Simulation summary

*MoO2F → *MoO2 + *F over Mo(110) / r2SCAN+rVV10//rev-vdW-DF2 (remark: the same calculation in rev-vdW-DF2 missed its lab check) / activation barrier from the adsorbed reactant 0.64 eV
crystalline Pt(acac)2, molecular crystal, space group P-1, 1 formula unit per primitive cell / r2SCAN-D4//rev-vdW-DF2 (remark: the same calculation in rev-vdW-DF2 missed its lab check on differences between like compounds; melting and decomposition are ignored; this method overstates metal-organics' vapor pressures, on average over tenfold) / log10 of the vapor pressure in Pa (25 °C) -4.2 / log10 of the vapor pressure in Pa (125 °C) 1.0 / log10 of the vapor pressure in Pa (175 °C) 2.7 / log10 of the vapor pressure in Pa (225 °C) 4.1 / sublimation temperature at a vapor pressure of 1 Torr 430 K
an O vacancy near the interface of monoclinic HfO2(001) on amorphous SiO2, 3.5 Å into the amorphous SiO2 from interface 2, at a site bonded to 2 Si / HISS (remark: one site in one model; includes a wider rearrangement of the stack; the same calculation in HSE06 missed its lab check) / transition level above valence band of monoclinic HfO2 (+2/0) 2.57 eV
polar orthorhombic (Pca21) ZrO2 with uncompensated vacancies on 3.12% of the O sites, stress-free, Zr32O62 cell / DFT (LDA) (remark: not checked against measurements) / lattice constant a 5.212 Å / lattice constant b 5.017 Å / lattice constant c 5.008 Å
amorphous SiO2 surface at a coverage of 4.1 OH per nm², C atom (in CH3; bonded to 3 H, and to Si of the surface) of reacted AlMe3 (split into C2H6Al (on O) and CH3 (on Si)), coverage 0.69 per nm² / HSE06 ΔSCF on r2SCAN+rVV10 geometries (remark: its lab check passed, but had no case like this; one small patch, and a learned potential made the glass; the surface is metastable, as it has a lower form; other products may be lower) / core-level C 1s binding energy (from the vacuum level of the adsorbate-free surface, calibrated to one measured line) 290.62 eV
amorphous mixed oxide of indium, gallium and zinc in the atomic proportions 4:2:3, O atom (bonded to 1 In, 1 Ga and 1 Zn; 2.52 Å from the defect) at an O vacancy (charge 0; the missing O was bonded to 2 In, 1 Ga and 1 Zn; nearest metals In at 1.7 Å, Zn at 1.9 Å, In at 2.5 Å, Ga at 2.6 Å and Zn at 3.5 Å) / DFT (r2SCAN) (remark: such values missed their lab check; a learned potential made the glass; it may ionize in a larger cell) / quadrupole coupling C_Q of ¹⁷O 3.64 MHz / field-gradient asymmetry η 0.31
alpha-Al3Y, r2SCAN structure / r2SCAN + Boltzmann transport with a constant relaxation time (remark: this method missed its lab check on Hall coefficients for a constant mean free path; so anisotropic that a polycrystal's value can lie far from the mean) / ordinary weak-field Hall coefficient at 295 K (negative if electron-like) (field along a) 4.20 ×10⁻¹⁰ m³/C / ordinary weak-field Hall coefficient at 295 K (negative if electron-like) (field along c) 2.19 ×10⁻¹⁰ m³/C / ordinary weak-field Hall coefficient at 295 K (negative if electron-like) (averaged over directions) 3.53 ×10⁻¹⁰ m³/C
gaseous Ga(C9H15N2)(Me)2 (C9H15N2 has SMILES CC(C)(C)NCc1ccc[n-]1), from the crystal with space group P21/c, 4 formula units per primitive cell, hypothetical packing copied from the Al analogue / rev-vdW-DF2 / dipole moment 5.38 D / mean Ga-N bond length 2.062 Å / mean Ga-C bond length 1.974 Å
reaction SiH2Br* → SiHBr* + H* on Si-terminated ZrSi2(021) (axes c < a < b) / r2SCAN+rVV10//rev-vdW-DF2 (remark: the same calculation in rev-vdW-DF2 missed its lab check) / activation barrier from the adsorbed reactant 0.60 eV
amorphous Si3N4 with 4.3 NH2 and 4.3 NH per nm², reaction N-H* + RuCpEt(CO)2 → N-RuEt(CO)2* + CpH (RuCpEt(CO)2 = dicarbonyl(cyclopentadienyl)(ethyl)ruthenium) at a full inhibitor layer of acetylacetone (enol) (bound by Hacac + NH2* → C5H7O2* + NH3; 3.4 per nm²), less one molecule per cell,, 1.16 nm² cell / HSE06-D3(BJ)//r2SCAN+rVV10 (remark: not checked against measurements; its edge-sharing tetrahedra may be unusually reactive; one patch of a glass that a learned potential made; the separated products may be too high; the slab has a lower form) / reaction energy (from the separated reactants to the separated products) 1.80 eV
ScRu2 [No. 194] / r2SCAN + spin-orbit coupling (remark: not checked against measurements) / ballistic conductance per area (across the (0001) plane) 0.893 ×10¹⁵ S/m² / ballistic conductance per area (across the (10-10) plane) 0.566 ×10¹⁵ S/m² / ballistic conductance per area (across the (11-20) plane) 0.583 ×10¹⁵ S/m² / ballistic conductance per area (across the (10-11) plane) 0.684 ×10¹⁵ S/m² / ballistic conductance per area (mean over all planes) 0.717 ×10¹⁵ S/m²
low-density amorphous InGaZnO4 (4.75 g/cm³), Ga atom (neighbours O at 1.87, 1.90 and 1.92 Å; nearest metal Ga at 2.81 Å; 1.77 Å from the defect) with the most spin in its sphere at an O vacancy (charge +1; the missing O was bonded to 1 Ga and 2 Zn; nearest metals Ga at 1.8 Å, Zn at 2.6 Å, Zn at 2.8 Å, In at 3.0 Å and Ga at 3.7 Å) / LAK on r2SCAN geometries (remark: a learned potential made the glass; this form is never the stable one in HSE06) / net s spin on the atom (in its PAW sphere) 0.152 electrons / net p spin on the atom (in its PAW sphere) 0.111 electrons / net d spin on the atom (in its PAW sphere) 0.004 electrons
hydroxylated monoclinic ZrO2 (-111) surface with a bridging OH density of 4.5 nm⁻², reaction O-H* + MoCl5 → O-MoCl4* + HCl at a full inhibitor layer of bis(dimethylamino)dimethylsilane (bound by SiMe2(NMe2)2 + H* → SiC4H12N* + C2H7N; 2.3 per nm²), 1.33 nm² cell, gas at 10 Pa / transition-state theory on rev-vdW-DF2//r2SCAN+rVV10 (remark: not checked against measurements; a structure isn't fully relaxed; from a constrained structure, not a true saddle; the final products' energy is unknown; the reference layer relaxed to a lower form; with estimated vibrations) / log10 of the net rate per site in s⁻¹, ignoring competing reactions (250 °C) -30.5 / log10 of the net rate per site in s⁻¹, ignoring competing reactions (400 °C) -23.8 / log10 of the net rate per site in s⁻¹, ignoring competing reactions (550 °C) -19.5
Rh(111) with adsorbed RhH / optB88-vdW//rev-vdW-DF2 (remark: the same calculation in rev-vdW-DF2 missed its lab check) / formation energy (against Rh(s) and H2(g)) 0.95 eV
monoclinic HfO2 [P21/c], F on O's site next to interstitial H, on the O site with 3 Hf neighbours at a mean 2.08 Å, net spin 1 μB at charge +1 and 0 μB at charge 0, in a metastable form at charge +1 / DD-r2SCAN (remark: one charge is never the lowest (negative U); such values missed their lab check) / relaxation energy (charge +1, from the geometry of charge 0) 1.78 eV / relaxation energy (charge 0, from the geometry of charge +1) 2.34 eV
elementary step CHNH2* → NH2* + CH* on NiAl(110) with mixed Al/Ni termination / harmonic transition-state theory on rev-vdW-DF2 (remark: this method missed its lab check on barriers) / log10 of the forward rate constant in s⁻¹ (200 °C) 5.0 / log10 of the forward rate constant in s⁻¹ (300 °C) 6.6 / log10 of the forward rate constant in s⁻¹ (400 °C) 7.7 / log10 of the backward rate constant in s⁻¹ (300 °C, per site at unit coverages) 1.6